Formula & Space group & System & Functional & Remark & ΔE$_f$ [eV] \\
\hline
tetragonal yttrium rhodium phosphide YRh$_3$P & I4mm & neutral Y vacancy defect, 25-atom supercell, elemental reference states & r2SCAN+rVV10+SOC & doubtful: it includes the strain energy of another functional's geometry & 5.69 \\
hexagonal In$_3$PAs$_2$ & P6$_3$mc & neutral As vacancy defect (site 1 of 2), 36-atom supercell, elemental reference states & SevenNet-0 (machine-learned potential) & - & 1.56 \\